Simulation summary

* Ir3Al4 (0001) (R-3m), 13.5 Å film: DFT (LDA) E_vac − E_F 4.7 eV
* Ge2Te3 (11-20) (R-3m), 10.1 Å film: WC E_vac − E_F 4.9 eV
* V2MnRu3 (110) (P4/mmm), 8.5 Å film: DFT (r2SCAN) (remark: not the ground state; doubtful) E_vac − E_F 4.8 eV
* Ti3Sn, (110) film, about 10 Å thick: hybrid DFT (HSE06) E_vac − E_F 4.6 eV
* ZrInSb2 (010) (Amm2), 7.9 Å film: DFT (r2SCAN) E_vac − E_F 4.4 eV
* TaMo3S4Se4, P substituting for S (site 2 of 4) in a sheet, 1 in 12: r²SCAN+SOC (remark: doubtful) E_vac − E_F 5.6 eV
* YNiSiN (100) (P4/nmm), 9.0 Å film: hybrid DFT (HSE06) E_vac − E_F 3.5 eV
* Nb3W3Mo2 (010) (Immm), 9.0 Å film: r²SCAN+D3(BJ)-ATM E_vac − E_F 4.6 eV